vacant O site with H and F introduced, near the interface of amorphous Al₂O₃ on amorphous InGaZnO₄, z = 0.4 Å into amorphous Al₂O₃, with z = 0 at interface 2 / HISS (remark: one site in one model; shallow levels aren't counted) / most stable charge state over the full EF range of the a-InGaZnO₄ bandgap: 2 e
an O vacancy with added SH near the interface of amorphous SiO2 on amorphous InGaZnO4 (model 2), 0.5 Å into the amorphous InGaZnO4 from interface 1 / hybrid DFT (HSE06) (remark: one site in one model; shallow levels aren't counted; the passivant doesn't stay bonded at the defect) / most stable charge state over the full EF range of the a-InGaZnO₄ bandgap: 1 e
extra H atom at an interstitial site near the amorphous HfO₂/amorphous InGaZnO₄ interface, 5.2 Å from interface 1 in a-HfO₂, bonded to 1 O for q = +1 and to 2 Hf for q = -1 / hybrid DFT (HSE06) (remark: one site in one model; shallow levels aren't counted) / most stable charge state over the full EF range of the a-InGaZnO₄ bandgap: 1 e